PBE run on rutile GeO2 (P42/mnm), (100) surface, 8.9 Å film finished: conduction band minimum below the vacuum level = 6.2 eV
LDA run on AlCuCo(110) surface (F-43m, no. 216), slab thickness = 5.8 Å finished: N(E) within ~0.2 eV of EF = 1.075 states/eV per atom, spin polarization P close to the Fermi level = -62.96 %, largest atomic spin magnetic moment = 1.055 μ_B
PBEsol run on W4InScCu2O16 (C2, no. 5) finished: harmonic average of the effective mass of holes over crystal directions = 1.955 mₑ, excess enthalpy over a mechanical mixture of C2/c CuInW2O8 and C2/c CuScW2O8 = 0.567 meV atom⁻¹
PBEsol run on Pt3PdSi4 (Pm), neutral Pd vacancy, 32-atom cell finished: N(E) within ~0.4 eV of EF = 0.259 states/eV per atom
PBE run on Al2CS(11-20) surface (R-3m, no. 166), slab thickness = 9.6 Å finished: mean nearest-neighbor separation = 2.125 Å, separation of the film's two opposite outermost atomic planes = 8.428 Å, shortest interatomic distance d_min = 1.973 Å
PBE+D3(BJ) run on SeS5 (P1, no. 1) finished: S–neighbour distance averaged over the 2 closest atoms = 2.113 Å
PBEsol run on Cd2SrPSb (P3m1, no. 156), neutral Sb antisite on the Cd site (SbCd) (4-fold site), 30-atom host supercell, chemical potentials taken from the elemental phases finished: formation enthalpy = 1.8 eV
PBEsol run on Ti3SeS2 (P-6m2, no. 187), vanadium dopant on a Ti site (next to 3 S and 3 Se), dopant: V, 8.33% finished: N(E) within ~0.4 eV of EF = 0.418 states/eV per atom